DFT results

HSE06+SOC run on P_Si at the a-Ti₀.₅₀Si₀.₅₀/Si interface (wide sample 4, layer 1, site 6, nearest neighbors: 4 Ti, 3 Si) finished: segregation energy from the bulk = -0.951 eV, shift of the electron barrier = 0.00574 eV
PET-MAD (a learned potential, unrelaxed) run on a-Ti₀.₅₀(Si,Ge)0.50/Si₀.₅Ge₀.₅ (contact sample 6, dopant: B on Ge, plane 3, site 3, NN: 2 Ge, 2 Si) finished: segregation energy from the bulk = 0.186 eV
PET-MAD (a learned potential, unrelaxed) run on B-on-Si defect in atomic layer 5 (site 1, next to 4 Si atoms) of the Si/amorphous Ti₀.₅₀Si₀.₅₀ junction, sample 3 finished: segregation energy from the bulk = -0.124 eV
r²SCAN (VASP, relaxed) run on Ga for Ge in the film (site 6, with 7 Ti, 1 Ge and 1 Si as neighbours) at a contact of amorphous Ti0.50(Si,Ge)0.50 on Si0.5Ge0.5, sample 4 finished: segregation energy from the bulk = -0.292 eV, shift of the electron barrier = -0.0253 eV, volume added by the dopant = 0.200 Å³
HSE06 (VASP, unrelaxed) run on In_Si at the a-Ti₀.₅₀Si₀.₅₀/Si interface (wide sample 10, layer 1, site 1, nearest neighbors: 1 Ti, 4 Si) finished: segregation energy from the bulk = -0.852 eV, shift of the electron barrier = 0.0946 eV
HSE06+SOC run on a-Ti₀.₅₀(Si,Ge)0.50/Si₀.₅Ge₀.₅ (contact sample 4, dopant: Se on Ge, plane 5, site 3, NN: 1 Ge, 3 Si) finished: segregation energy from the bulk = -0.451 eV, shift of the electron barrier = -0.602 eV
r²SCAN (our DFT code, unrelaxed) run on Sb for Si in plane 2 (site 4, with 2 Ti and 3 Si as neighbours) at a contact of amorphous Ti0.50Si0.50 on Si, sample 23 finished: segregation energy from the bulk = -1.72 eV, shift of the electron barrier = -0.252 eV
PET-MAD (a learned potential, unrelaxed) run on Sn impurity occupying Si site 7 in the amorphous Ti₀.₅₀Si₀.₅₀ contact film on Si (sample 15, neighbouring atoms: 7 Ti and 1 Si) finished: segregation energy from the bulk = -0.338 eV